Nb3Mo3AlSn in R3 / r2SCAN / net magnetic moment 0.0 μB per atom